formula; symmetry; system; method; remark; result
InGaZnO4; P2/m; Si on Ga's site next to a vacancy of Zn, Ga and Zn ordered in rows, charge 0, spin 1/2, about C1 symmetry, nucleus: Ga with 4 O at 1.83 to 1.88 Å, 2.45 Å from the atom with the most spin; r2SCAN on HSE06 geometries; this charge is never the stable one; "CQ(⁶⁹Ga) -16.9 MHz; Voronoi spin population of the atom -0.005 electrons"
the reaction cyclo[C(CH2CH3)(SiI)CHCHCHCH]* → cyclo[C(CH2CH3)(Si)CHCHCHCH]* + I* on Si-terminated IrSi(011) (axes b < a < c); -; -; rev-vdW-DF2; "this method missed its lab check; the saddle has no imaginary mode on a rigid slab"; activation barrier relative to the adsorbed reactant 0.19 eV
gas-phase dissociative ionization e⁻ + AlMe2(O2CH) → AlMe2⁺ + O2CH + 2 e⁻; -; -; CCSD(T)//ωB97X-D3(BJ); not checked against measurements; thermochemical threshold at 0 K 12.35 eV
a Ga dangling bond (backed by two As and one O) near the interface of Al2O3 on cation-terminated In0.5Ga0.5As(001); -; 0.4 Å into the In0.5Ga0.5As from interface 1, the upper cation-terminated (001) face of In0.5Ga0.5As against Al2O3; HISS; "one site in one model; shallow levels aren't counted"; stable charge from the valence band maximum to the conduction band minimum of In0.5Ga0.5As 1 e
diamond cubic Si; No. 227; Pd at a substitutional site, charge -1, spin 1/2, about C1 symmetry, nucleus: Pd with 4 Si at 2.31 to 2.36 Å, part of the defect and with the most spin; r2SCAN on HSE06 geometries; "transition-metal guests' couplings missed their lab check; not the lowest state that a search found; the ground state is unsure; the orbital term is left out, and may be large"; ¹⁰⁵Pd axial hyperfine constant b (with A∥ = a + 2b) -20.1 MHz
methyl-functionalized amorphous SiO2 (model of SiOCH) with 2.8 Si-CH3/nm² and 1.4 OH/nm²; -; reaction O-H* + Ru(C6H6)(chd) → O-Ru(C6H6)(chd·H)* (Ru(C6H6)(chd) = (benzene)(1,3-cyclohexadiene)ruthenium), 1.45 nm² cell, gas at 10 Pa; transition-state theory on rev-vdW-DF2//r2SCAN+rVV10; "this method missed its lab check on sticking probabilities; a lower path may exist; one patch of a glass that a learned potential made; the product can fall back, so it assumes a further step that takes 1 s; the slab may have a lower form"; "base-10 logarithm of the per-site net rate in s⁻¹ at 150 °C, assuming no competing reactions -10.2; base-10 logarithm of the per-site net rate in s⁻¹ at 250 °C, assuming no competing reactions -11.3; base-10 logarithm of the per-site net rate in s⁻¹ at 350 °C, assuming no competing reactions -12.0; base-10 logarithm of the per-site net rate in s⁻¹ at 450 °C, assuming no competing reactions -12.5"
HBr adsorbate on Mo(321); -; -; detailed balance with unit sticking on rev-vdW-DF2; this method missed its lab check on binding energies; "log10(k_des/s⁻¹) at 200 °C 8.8; log10(k_des/s⁻¹) at 300 °C 9.8; log10(k_des/s⁻¹) at 400 °C 10.5"
Si-N hydrolysis in Si(OH)3-NHSiH3 (SiN cluster model, aqueous, ethylenediamine-assisted); -; 3 further explicit waters, etchant at 1 mol/L, an alternative to the lowest path found, associative path; ωB97M-V/C-PCM//B3LYP-D4; "this method missed its lab check; ωB97M-V's Si-N barriers are far below those from measured etch rates"; Gibbs free energy barrier at 25 °C (largest rise from the reactants or any preceding minimum) 73.1 kJ/mol
c-BN; -; Ta atom occupying a B lattice site, neutral, 2 unpaired electrons, 1e20 defects/cm³; r2SCAN + T-matrix and Boltzmann transport; "this method missed its lab check; leaves out scattering by the defect's spin or reorientation"; "avg. phonon-defect relaxation rate 1/τ_def (f = 3 THz) 1800 ns⁻¹; avg. phonon-defect relaxation rate 1/τ_def (f = 4 THz) 38 ns⁻¹; avg. phonon-defect relaxation rate 1/τ_def (f = 6 THz) 27 ns⁻¹; avg. phonon-defect relaxation rate 1/τ_def (f = 8 THz) 42 ns⁻¹; avg. phonon-defect relaxation rate 1/τ_def (f = 12 THz) 100 ns⁻¹; avg. phonon-defect relaxation rate 1/τ_def (f = 16 THz) 130 ns⁻¹"
gaseous GaH2(NiPr2); -; name: (diisopropylamido)dihydridogallium; r2SCAN-D4//ωB97X-D3(BJ); "not checked against measurements; the ion is at best metastable"; "EA (adiabatic) 0.12 eV; anion VDE 0.80 eV"
polar orthorhombic (Pca21) Hf0.5Zr0.5O2 with Al on 6.25% of the cation sites and compensating vacancies on 1.56% of the O sites; -; (111) film at 0% biaxial strain, one quasi-random Hf15Zr15Al2O63 cell, uniform polarization reversal through the tetragonal structure; PBEsol; "not checked against measurements; the tetragonal structure is distorted"; "ΔEsw (switching barrier) 47.9 meV per formula unit; energy of the switched state referenced to the as-built state, dopants staying on the same sites 33.4 meV per formula unit; c-axis spontaneous polarization, half the polarization change on switching 44.3 μC/cm2"
amorphous HfO2 with 6.7 OH per nm²; -; "dimethylbis(methylcyclopentadienyl)hafnium adsorbed on a full inhibitor layer of acetic acid (bound by AcOH + OH* → C2H3O2* + H2O; 6.7 per nm²), 1.19 nm² cell"; transition-state theory on rev-vdW-DF2//r2SCAN+rVV10; "not checked against measurements; one patch of a glass that a learned potential made; with estimated vibrations"; "Arrhenius activation energy of molecular desorption at 250 °C 0.62 eV; log10 of the rate constant for non-dissociative desorption in s⁻¹ at 150 °C 10.9; log10 of the rate constant for non-dissociative desorption in s⁻¹ at 250 °C 12.3"